DFT results

Formula & Space group & Case & Functional & Remark & Result \\
\hline
1T-NiTe2 & P-3m1 & Mn substituting for Ni, 1 in 9 & PBE & doubtful: it includes the strain energy of another functional's geometry & substitution energy E$_{sub}$ 0.29 eV \\
HfCoNiSi2 & C2/m & - & r2SCAN & - & atomic volume 13.2 Å³/atom \\